Computed values

Q: What does GGA-PBEsol give for Mg$_{3}$Cd$_{2}$ZnSe$_{6}$ in P1 (P1 site ordering, fraction of unlike pairs = 50%)?
A: The energy relative to the Cm ordering with 40% unlike pairs is -2.431 meV atom⁻¹.